Calculated properties

Compound & Space group & Case & Method & Remark & Result & measured \\
\hline
trigonal SnZnAs2 & P3m1, no. 156 & (11-20) facet, t_film = 8.4 Å & r²SCAN+rVV10 & - & theoretical bandgap 0.71 eV & bulk SnZnAs2 (sphalerite): band gap = 0.7 eV (298 K, approximate, high-temperature form) \\
monoclinic BiSbS3 & P21/m, no. 11 & freestanding sheet, 2-layer slab & optB88-vdW & - & E_vac − E_CBM 5.50 eV & - \\
hexagonal WHfN2 & P-6m2, no. 187 & C_N defect, sublattice concentration 1/18 & GGA-PBE & - & substitutional energy 0.42 eV & - \\
monoclinic BiScSb2Te6 & Cm, no. 8 & freestanding sheet, 1L & LDA & doubtful & E_vac − E_CBM 4.82 eV & - \\
rhombohedral Ni3Mg2P & R-3m, no. 166 & - & GGA-PBEsol & - & D(E) averaged from about 0.4 eV below to about 0.4 eV above EF 0.486 states/eV per atom & - \\
cubic CdV6Ge & Pm-3, no. 200 & - & GGA-PBEsol & doubtful & D(E) averaged from about 0.4 eV below to about 0.4 eV above EF 1.410 states/eV per atom & - \\
rhombohedral GeBiSbTe4 & R3m, no. 160 & freestanding sheet, 2-layer slab & LDA & doubtful & work function Φ 4.23 eV & - \\
rhombohedral Sb2SeTe2 & R3m, no. 160 & freestanding sheet, 1L & PBE+D3(BJ) & - & average nearest-neighbor distance 2.942 Å; vertical distance between the top and bottom atoms 7.278 Å; lattice constant a 4.151 Å & - \\
orthorhombic Pt2GeSi & Pmc21, no. 26 & - & GGA-PBEsol & - & lattice constant a 3.655 Å; b-axis lattice constant 6.019 Å; lattice constant c 5.656 Å; volumetric mass density 13.10 g cm⁻³; average nearest-neighbor distance 2.436 Å; average distance d_avg from Pt to the 10 nearest atoms 2.702 Å & - \\
wurtzite CdS & - & (11-20) facet, t_film = 4.1 Å & HSE06@PBE & - & theoretical bandgap 3.29 eV & bulk CdS (P63mc): band gap = 2.4 eV (295 K) \\
monoclinic B2NAs & C2/m, no. 12 & (010) facet, t_film = 5.3 Å & GGA-PBEsol & - & average nearest-neighbor distance 1.570 Å; film thickness measured between the outermost atomic centers 4.419 Å; minimum distance between any two atoms 1.360 Å & - \\
rhombohedral ScInNP & R3m, no. 160 & - & GGA-PBEsol & - & lattice constant a 3.757 Å; lattice constant c 18.81 Å & - \\
orthorhombic Hg2STe & Pmn21, no. 31 & - & MACE-MPA-0 (machine-learned potential) & - & E_form -0.13 eV atom⁻¹ & - \\
rhombohedral SbBr3 & R-3, no. 148 & Cd_Sb defect, sublattice concentration 1/8 & r²SCAN+D3(BJ) & - & substitutional energy -0.10 eV & - \\
Mg4ZnO5 & Immm & (001) surface, 14.8 Å film & PBEsol+D3(BJ) & - & E_vac − E_CBM 2.44 eV & - \\
tetragonal Mo2PbCaO8 & I-4, no. 82 & Cl_O defect (site 1 of 2), 12.5% Cl-doped & GGA-PBEsol & - & net spin magnetisation per cell 1 μ_B; maximum atom-resolved spin moment 0.365 μ_B & - \\